Within HSE06, Ga$_3$P$_2$As (P3m1) is found to have a computed bandgap of 2.1 eV.
Within HSE06, Ag$_4$TiTe$_4$ (I$\bar{4}$2m) (-1.5% equibiaxial strain in (110)) is found to have a computed bandgap of 1.6 eV.
Within r2SCAN+D3(BJ)-ATM, CdHfZn$_4$ (P6/mmm) is found to have a computed bandgap of 0.0 eV.
Within HSE06, CsLiHgTe$_2$ (Cmme) is found to have a computed bandgap of 2.5 eV.
BeZnSnPbBi$_4$ (I$\bar{4}$) was studied in PBEsol, where its computed bandgap equals 0.0 eV.
Pd$_5$Pt (P4/mmm) was studied in MN12-L, where its computed bandgap equals 0.0 eV.
Nb$_2$PbC (P6$_3$/mmc) was studied in PBEsol, where its computed bandgap equals 0.0 eV.
AgAuSe$_2$ (C2/m) (in the unit cell of AgAuS$_2$) was studied in vdW-DF (remark: doubtful: it relaxed to a cell whose proportions differ from the given one's by over 8%), where its computed bandgap equals 0.0 eV.